DFT results

Calculations on ZrNiSi in I4/mmm with LDA (remark: doubtful: it includes the strain energy of another functional's geometry) yield a heat of formation of -0.90 eV per atom. With PET-OMAD-S (machine-learned potential), we obtain for SrAu2Al3 in P6/mmm a heat of formation of -0.54 eV per atom. Calculations on YAlO2S in P4mm with r²SCAN yield a heat of formation of -3.11 eV per atom. With BEEF-vdW, we obtain for SrAg2O2 in I41/amd a heat of formation of -1.23 eV per atom. Calculations on CuInSn in P6_3mc with r2SCAN+rVV10 yield a heat of formation of 0.05 eV per atom. With PBEsol, we obtain for Mn2FeIn in F-43m (remark: not the ground state) a heat of formation of 0.34 eV per atom. With PET-OMat-S (machine-learned potential), we obtain for Cd2ZnS3 in Cmc2_1 a heat of formation of -0.69 eV per atom. With HSE06, we obtain for Cu2O in Cmcm (remark: doubtful: it includes the strain energy of another functional's geometry) a heat of formation of -0.40 eV per atom. When Cu2O (α) is measured, the formation enthalpy is -166.69 kJ/mol (298 K). With revTPSS, we obtain for TiRhP in P-62m a heat of formation of -1.17 eV per atom. Calculations on MgTaRu2 in Fm-3m with HSE06 (remark: doubtful: it includes the strain energy of another functional's geometry) yield a heat of formation of -0.51 eV per atom. Calculations on In2TiF6 in C2/m with r2SCAN+rVV10 yield a heat of formation of -2.91 eV per atom. Calculations on Hg2SSe in P-4m2 with LDA yield a heat of formation of -0.23 eV per atom.